Simulation summary

According to rVV10, monoclinic MoS₂Cl₃ in No. 14 has a calculated widest gap near the Fermi level of 1.231 eV and a calculated gap between filled and empty levels of 1.231 eV.
According to GGA-PBEsol, a (10-10) surface slab of GdLa₂O₃ (ca. 9 Å thick, in the ordered crystal's own setting) has a density of states within about 0.2 eV of the Fermi level of 0.454 states/eV per atom, a spin polarisation near the Fermi level of -3.56 % and a largest spin moment on one atom of 6.749 μB.
According to r2SCAN+D3(BJ)-ATM, tetragonal PdAsO₄(110) surface in No. 109 (9.2 Å slab) has an electron affinity of 7.31 eV.
At the HSE06+D3(BJ) level, an atomically thin sheet of monoclinic ScHf₃Te₈ in No. 12 (2 ML) shows a calculated band gap of 0.00 eV.
According to r2SCAN+SOC, Sn substituting for In in Au5InGe in P4/mmm (1 in 4) has a density of states within about 0.4 eV of the Fermi level of 0.314 states/eV per atom.
According to GGA-PBEsol, Tl_Ga in hexagonal BaSr₂Ga₂Al₃ in No. 194 (substitution level 1/8) has a substitution energy of 0.24 eV.
At the r²SCAN level, a neutral V vacancy (next to 3 Cr, 7 Mn and 4 V) in V4Cr2Mn3 in P-3m1 (36-atom cell) shows a density of states within about 0.4 eV of the Fermi level of 0.672 states/eV per atom.
At the HSE level, neutral Ba_Sr in rhombohedral BaSrZnAl in No. 160 (relative to the pure elements, supercell of 28 atoms) (remark: doubtful: it includes the strain energy of another functional's geometry) shows a formation energy of 0.02 eV.
According to MACE-MPA-0 (machine-learned potential), tetragonal Pu₂Ni₂In(100) surface in No. 127 (7.1 Å slab) (remark: not the ground state) has a surface energy of 1.16 J/m².
According to GGA-PBEsol, a (101) surface slab of Pt₃Ga (thickness: approx. 9 Å) has a density of states within about 0.2 eV of the Fermi level of 0.740 states/eV per atom.
According to HSE, a neutral N interstitial in Sc6SbAs3S2 in P-1 (36-atom cell, from the pure elements) (remark: doubtful: it includes the strain energy of another functional's geometry) has a formation energy of 0.69 eV.
At the r²SCAN level, trigonal Ni₂AgCuIn₂(11-20) surface in No. 156 (4.3 Å slab) shows a work function of 4.17 eV.